Calculated properties

1. substrate-free Hf0.5Zr0.5O2 film 4 cation layers thick, cut parallel to the (011) plane of the monoclinic P21/c crystal, Hf and Zr in alternate planes, bare: r2SCAN+rVV10 (remark: not checked against measurements; the k-mesh can miss a band edge) electron affinity from the bulk CBM, averaged over both surfaces 2.08 eV
2. isolated neutral Te–Cs atom pair, lowest electronic state found, positive if the Cs end is positive: scalar-relativistic r2SCAN electric dipole moment at an internuclear distance of 1.4 Å 2.65 D, electric dipole moment at an internuclear distance of 1.5 Å 0.66 D, electric dipole moment at an internuclear distance of 1.6 Å 0.88 D, electric dipole moment at an internuclear distance of 1.8 Å 1.04 D, electric dipole moment at an internuclear distance of 2 Å 2.43 D, electric dipole moment at an internuclear distance of 2.2 Å 4.74 D
3. gas-phase dissociation InMe(AsH3) → InMe + AsH3: CCSD(T)//ωB97X-D3(BJ) (remark: not checked against measurements) bond dissociation energy D_0 0.10 eV
4. amorphous In-Zn oxide (In:Zn = 1:5), O atom (bonded to 4 Zn; 2.98 Å from the defect) at an O vacancy holding one H (charge -1; as H on metal; the missing O was bonded to 4 Zn; nearest metals Zn at 1.8 Å, Zn at 1.9 Å, Zn at 2.1 Å, Zn at 2.7 Å and Zn at 3.1 Å): HSE06 on r2SCAN geometries (remark: such values missed their lab check; a learned potential made the glass; it may ionize in a larger cell; metals trap two of the electrons, and in HSE06 such forms are almost never as stable as charge +1) ¹⁷O quadrupolar coupling constant C_Q -2.18 MHz
5. an extra Zn atom in amorphous SiO2 of ordinary density, built by bond switching, charge +2, Fermi level at mid-gap, mean over cells' lowest sites: PBEsol on r2SCAN geometries (remark: not checked against measurements; the glass is a bond-switching model) solution energy relative to bulk Zn 3.00 eV, solution energy relative to a free zinc atom 1.41 eV
6. Sr-doped polar orthorhombic HfO2 (Pca2₁) with Sr on 3.12% of cation sites and charge-compensating vacancies on 1.56% of O sites, (111) film at 0% biaxial strain, one quasi-random Hf31SrO63 cell, lowest unconstrained path found for polarization reversal in 32 formula units: HSE06 on r2SCAN+rVV10 geometries (remark: not checked against measurements) polarisation switching barrier 48.0 meV per formula unit
7. isolated neutral Sr–Sb atom pair, lowest electronic state found, relative to the separate atoms: scalar-relativistic ωB97M-V (remark: not checked against measurements) interaction energy ΔE_int at 1.3 Å 78.44 eV, interaction energy ΔE_int at 1.4 Å 54.40 eV, interaction energy ΔE_int at 1.5 Å 37.76 eV, interaction energy ΔE_int at 1.6 Å 26.28 eV, interaction energy ΔE_int at 1.8 Å 12.81 eV, interaction energy ΔE_int at 2 Å 6.061 eV
8. adsorbate-free TiN(100) paired with non-crystalline SiO2 bearing 4.1 OH per square nanometre, initial uptake of MoCl5 after the inhibitor 1,3-dimethylimidazol-2-ylidene (100 Pa; a full layer wherever it stays), precursor at 10 Pa: transition-state theory on optB88-vdW//r2SCAN+rVV10 (no better than guessing on published processes) (remark: r2SCAN+rVV10 missed its lab check on sticking probabilities; first steps on ideal surfaces, not a film's selectivity; one patch of a glass that a learned potential made; the slab has a lower form; this approach missed its lab check on selectivity; uptake on SiO2 may be too low; uptake on TiN(100) may be too high) log10(rate on TiN(100) / rate on SiO2) at 250 °C 0.0, log10(rate on TiN(100) / rate on SiO2) at 400 °C 0.4, log10(rate on TiN(100) / rate on SiO2) at 550 °C 1.0
9. Pd(100) with one Pd atom 1.9 Å below the surface replaced by Cu: rev-vdW-DF2 height h of Cu above the top atoms of the bare surface -1.94 Å, off-site displacement of Cu 0.01 Å, nearest-neighbor Cu–Pd distance 2.71 Å, Bader charge on Cu 0.30 e, maximal displacement magnitude among host atoms 0.05 Å
10. amorphous oxide with a metal composition of In:Ga:Zn = 1:3:2, In atom (bonded to 6 O; 3.88 Å from the defect) at an O vacancy holding one H (charge +1; as H on metal; the missing O was bonded to 1 Ga and 3 Zn; nearest metals Ga at 1.7 Å, Zn at 2.1 Å, Zn at 2.1 Å, Zn at 2.3 Å and Ga at 3.0 Å): DFT-r2SCAN (remark: not checked against measurements; a learned potential made the glass; without the cell's charged background, about 0.2 eV higher per unit of positive charge; with the core hole its sign may differ) initial-state In 1s core-level shift (CLS) from the mean In binding energy in the defect-free film -0.13 eV, initial-state chemical shift of the In 1s XPS binding energy from the same atom's defect-free value 0.18 eV
11. (100) surface of HfF4, reaction Hf(PMe3)* + 4 F* → Hf vacancy + HfF4(PMe3)(g) at a top Hf atom (originally bonded to 6 F), 1.52 nm² cell: rev-vdW-DF2//r2SCAN+rVV10 (remark: not checked against measurements) E_des of the etch product 3.38 eV
12. WO2_ads → WO_ads + O_ads on silicon-terminated tetragonal WSi2(112): RPBE//rev-vdW-DF2 ETS relative to the gas-phase reactant -3.53 eV
13. Nb5Ge3B [P6_3/mcm, #193], r2SCAN structure: r2SCAN + Boltzmann transport with a constant mean free path (remark: this method missed its lab check; a component's sign depends on the scattering that is assumed; the bands' parts of the mean Hall coefficient nearly cancel, so unequal scattering could change even its sign) weak-field ordinary Hall coefficient at 295 K with the magnetic field along the a axis -1.15 ×10⁻¹⁰ m³/C, low-field ordinary Hall coeff. (295 K, B ∥ c, n-type negative) 1.97 ×10⁻¹⁰ m³/C, direction-averaged initial slope dρ_H/dB of the ordinary Hall resistivity at 295 K (negative if electron-like) -0.110 ×10⁻¹⁰ m³/C
14. β-Si3N4 [P63/m], Pt on Si's site, charge 0: DFT-r2SCAN ⟨q_Bader⟩ over 3 Si atoms at 3.2 Å from the defect centre 3.09 e, ⟨q_Bader⟩ over 2 N atoms at 3.2 Å from the defect centre -2.30 e, ⟨q_Bader⟩ over 2 Si atoms at 3.3 Å from the defect centre 3.08 e, ⟨q_Bader⟩ over 2 Si atoms at 3.5 Å from the defect centre 3.07 e, ⟨q_Bader⟩ over 2 N atoms at 5.1 Å from the defect centre -2.31 e
15. c-boron nitride, Ru at the B position, charge +1, no free-carrier scattering, 1e20 defects/cm³: PBEsol (partly with r2SCAN force constants) + T-matrix and Boltzmann transport (remark: the same calculation in r2SCAN missed its lab check on dopants that give free carriers; the defect's scattering is probably a little low; from a small supercell, whose images affect the defect strongly) phonon thermal conductivity at 200 K 437 W/m·K, phonon thermal conductivity at 400 K 326 W/m·K, phonon thermal conductivity at 600 K 276 W/m·K
16. lone aluminum adatom at a B step on Al(111) whose edge has silicon in every second site: r2SCAN+rVV10 (remark: the added element's arrangement is assumed) adsorption energy difference between the foot of the step and the terrace (step minus terrace, negative if the step is favored) -0.700 eV
17. aqueous cleavage of the Ge-H bond of GeH(GeH3)2-H (a cluster model of germanium) by HF with H3O⁺, 3 further explicit waters, etchant at 1 mol/L, its parts already together, direct path with no adduct: PBE0-D3(BJ)/SMD//B3LYP-D4 (remark: this method missed its lab check; ωB97M-V's barriers for Ge and SiGe are far above those from measured etch rates) ΔG‡ at 25 °C (maximum rise in G from the reactants or any prior minimum) 130.1 kJ mol⁻¹, log10(k_Eyring/s⁻¹) per bond at 25 °C with 1 mol/L pre-associated etchant -10.0
18. methyl-terminated amorphous SiO2 with residual OH (2.8 Si-CH3 and 1.4 OH per nm²), a model of SiOCH, reaction OH* + EtSH → SEt* + H2O (EtSH = ethanethiol), 1.45 nm² cell: rev-vdW-DF2//r2SCAN+rVV10 (remark: not checked against measurements; one patch of a glass that a learned potential made; the slab may have a lower form) reaction energy with the products still adsorbed, referenced to the separated reactants 0.04 eV, ΔE, separated reactants → separated products 0.34 eV, byproduct desorption energy, E_des 0.30 eV
19. OH⁺ formation by elimination of neutral ZrCl from gas-phase ZrCl(OH)⁺: ωB97M-V//ωB97X-D3(BJ) (remark: not checked against measurements; a ground state's spin is unsure) dissociation energy at 0 K 12.01 eV
20. SiFI⁻ + Br dissociation channel of electron attachment to an isolated SiFBrI molecule: B2GP-PLYP-D3(BJ)//ωB97X-D3(BJ) (remark: not checked against measurements) thermochemical threshold Eth(0 K) 1.04 eV
21. solid Er(C11H20NO2)3 (C11H20NO2 has SMILES COCCN=C(C)C=C([O-])C(C)(C)C), molecular crystal, space group P-1, 2 formula units per primitive cell: PBE0-D4//rev-vdW-DF2 (remark: the same calculation in rev-vdW-DF2 missed its lab check on differences between like compounds) static-lattice sublimation energy 146.7 kJ mol⁻¹, sublimation enthalpy at 298 K from the static energy with a −2RT correction 141.7 kJ mol⁻¹, static sublimation energy (D4 dispersion term only) 186.8 kJ mol⁻¹
22. Mo((CH3)3CNH2)((CH3)3CN)N adsorbed on Mo/N-terminated β-Mo2N(001): rev-vdW-DF2 q_Bader(ads) -0.75 e, adsorption-induced work function shift Δφ for a surface area of 1.62 nm² per adsorbate -1.01 eV, upper end of the adsorbate's harmonic vibrational spectrum 3336 cm-1
23. AuCd-type MoPt, (011) top surface, current along [100], single crystal with fully diffuse surfaces: r2SCAN + a Boltzmann size-effect model (remark: not checked against measurements; its bulk resistivity comes from a calculation that missed its lab check) line resistivity at 295 K (5 nm CD, aspect ratio 1) 26.9 μΩ·cm, line resistivity at 295 K (10 nm CD, aspect ratio 1) 21.6 μΩ·cm, line resistivity at 295 K (20 nm CD, aspect ratio 1) 18.8 μΩ·cm
24. Mo(110)-(2×1) with 0.5 ML of O in threefold hollow sites, I atom (bonded to Hf) of intact adsorbed HfI4, coverage 0.89 per nm²: r2SCAN on r2SCAN+rVV10 geometries Bader charge on I in the ground state -0.56 e